Simulation summary

We ran HSE06 on a neutral Ge self-interstitial in Ge₅C (P3̄m1) (in the germanium-rich limit, using a cell of 36 atoms) and found that its formation energy is 1.2 eV. We ran r²SCAN+D3(BJ)-ATM on a neutral Cd monovacancy (site 1 of 2) in ZnCd₂Mg₃Se₆ (P3m1) (48-atom cell, μi = μi(pure element)) (remark: doubtful: it includes the strain energy of another functional's geometry) and found that its formation energy is 3.9 eV. We ran HSE06 on neutral antisite Ag on the Mo sublattice (8-fold site) in AgMo₃ (Cmmm) (in the molybdenum-rich limit, using a cell of 36 atoms) (remark: doubtful: it includes the strain energy of another functional's geometry) and found that its formation energy is 1.2 eV. When neutral antisite Sn on the Nb sublattice in SnNi₂Nb (Fm3̄m) (32-atom cell, μi = μi(pure element)) is calculated with r²SCAN+rVV10, the formation energy is 1.2 eV. When neutral antisite Cu on the Ni sublattice in AlCu₂Ni (Cm) (36-atom cell, μi = μi(pure element)) is calculated with PBEsol, the formation energy is 0.3 eV. When a neutral O self-interstitial in Zn₅Cd₂MgO₈ (Pm) (32-atom cell, μi = μi(pure element)) is calculated with r²SCAN+rVV10, the formation energy is 1.5 eV. We ran LDA on a neutral As self-interstitial in Al₂In₂AsSb₃ (P1) (32-atom cell, μi = μi(pure element)) (remark: doubtful: it includes the strain energy of another functional's geometry) and found that its formation energy is 1.6 eV. When neutral antisite In on the P sublattice (site 2 of 3) in In₂PSb (Pm) (24-atom cell, μi = μi(pure element)) is calculated with PET-OMAD-S (machine-learned potential), the formation energy is 1.8 eV. We ran MACE-MPA-0 (machine-learned potential) on a neutral O monovacancy in PdPbO₂ (Imma) (32-atom cell, μi = μi(pure element)) and found that its formation energy is 2.9 eV. When a neutral Zr monovacancy in Zr₂Hf (P6/mmm) (in the zirconium-rich limit, using a cell of 36 atoms) is calculated with r²SCAN+SOC (remark: doubtful: it includes the strain energy of another functional's geometry), the formation energy is 2.2 eV. We ran SOGGA on a neutral Pt monovacancy (site 2 of 4) in CuPt₇Ca₂P₃ (I4̄m2) (26-atom cell, μi = μi(pure element)) (remark: doubtful: it includes the strain energy of another functional's geometry) and found that its formation energy is 1.8 eV. We ran r²SCAN+SOC on a neutral Si self-interstitial in ZnPt₇Si₂ (I4/mmm) (30-atom cell, μi = μi(pure element)) (remark: doubtful: it includes the strain energy of another functional's geometry) and found that its formation energy is 0.8 eV. When a neutral F vacancy in ScOF (Fddd) (48-atom cell, from the pure elements) is calculated with r2SCAN, the formation energy is 6.5 eV. When a neutral Si monovacancy (site 3 of 5) in Si₄C (Imm2) (in the carbon-rich limit, using a cell of 30 atoms) is calculated with r2SCAN, the formation energy is 1.6 eV. We ran PBEsol on a neutral Ga self-interstitial in Sn₃GaIn₁₂ (P4/mmm) (32-atom cell, μi = μi(pure element)) and found that its formation energy is 0.4 eV. When neutral antisite Zn on the Zr sublattice (13-fold site) in ZnAgZr₄ (P4/mmm) (24-atom cell, μi = μi(pure element)) is calculated with BEEF-vdW (remark: doubtful: it includes the strain energy of another functional's geometry), the formation energy is 0.0 eV. We ran PBEsol on a neutral B monovacancy (site 3 of 5) in B₅SbAs₄ (R3m) (30-atom cell, μi = μi(pure element)) and found that its formation energy is 2.2 eV. When a neutral La monovacancy (site 2 of 2) in SnPbLa₂O₆ (R3) (40-atom cell, μi = μi(pure element)) is calculated with r2SCAN, the formation energy is 9.6 eV. When a neutral In vacancy (site 1 of 5) in In7GaSb8 (Pmm2) (32-atom cell, from the pure elements) is calculated with r2SCAN (remark: doubtful), the formation energy is 2.7 eV. When neutral antisite Rh on the Ga sublattice in Ga₃PdRh₂Sc₃ (P31m) (27-atom cell, μi = μi(pure element)) is calculated with optB88-vdW (remark: doubtful: it includes the strain energy of another functional's geometry), the formation energy is 0.5 eV. When a neutral Bi monovacancy (4-fold site) in Bi₄Ni₄Zr₂Hf (Fmm2) (33-atom cell, μi = μi(pure element)) is calculated with PET-OMat-S+D3(BJ) (machine-learned potential), the formation energy is 4.2 eV. When a neutral Re monovacancy in double perovskite ReLa₂LiO₆ (40-atom cell, μi = μi(pure element)) is calculated with r²SCAN+D3(BJ) (remark: doubtful: it includes the strain energy of another functional's geometry), the formation energy is 2.8 eV. We ran PBEsol on a neutral O monovacancy (site 3 of 4) in Al₂Si₂O₇ (P2₁/c) (44-atom cell, μi = μi(pure element)) and found that its formation energy is 5.2 eV. When a neutral H interstitial in WBe₁₂ (I4/mmm) (in the tungsten-rich limit, using a cell of 52 atoms) is calculated with MACE-MPA-0 (machine-learned potential), the formation energy is 0.7 eV. We ran HSE06 on a neutral Cl interstitial in Cs2IrOCl5 (Cmcm) (36-atom cell, from the pure elements) (remark: doubtful: it includes the strain energy of another functional's geometry) and found that its formation energy is 0.6 eV. When a neutral Pt self-interstitial in PtIrBaO₆ (P312) (27-atom cell, μi = μi(pure element)) is calculated with BLYP (remark: doubtful: it includes the strain energy of another functional's geometry), the formation energy is 1.0 eV. When a neutral P monovacancy (5-fold site) in Rh₇Sc₃P₄ (C2/m) (28-atom cell, μi = μi(pure element)) is calculated with PET-MAD-S 1.6 (machine-learned potential), the formation energy is 3.9 eV. We ran LDA on a neutral F vacancy in a sheet of Sc2CF2 (35-atom cell, from the pure elements) (remark: doubtful: it includes the strain energy of another functional's geometry) and found that its formation energy is 6.5 eV. We ran rev-vdW-DF2 on neutral antisite Se on the Si sublattice in BaNa₂SiSe₄ (I4̄2m) (32-atom cell, μi = μi(pure element)) (remark: doubtful: it includes the strain energy of another functional's geometry) and found that its formation energy is 2.8 eV. When neutral antisite Pt on the Hf sublattice in BiPt₉Hf₂ (P4/mmm) (24-atom cell, μi = μi(pure element)) is calculated with PBEsol, the formation energy is 4.3 eV. We ran PBEsol on a neutral Ge monovacancy in Zn₂Ca₂SiGe (P6̄m2) (24-atom cell, μi = μi(pure element)) and found that its formation energy is 2.2 eV. We ran PBEsol on a neutral S monovacancy in InSc₄S₂ (Cmcm) (28-atom cell, μi = μi(pure element)) (remark: doubtful: it relaxed to a cell whose proportions differ from the given one's by over 8%) and found that its formation energy is 4.6 eV.